DFT results

Crystal  Functional  Remark  E_ads at the step foot (vs. free atom, negative = bound) [eV]
single Cu adatom at an Sn-substituted B-type step of Cu(111), with every second edge atom replaced by Sn  r2SCAN+rVV10  this method missed its lab check on metal adatoms; the adatom is metastable, as it's lower once it enters or rearranges the surface; the added element's arrangement is assumed  -3.731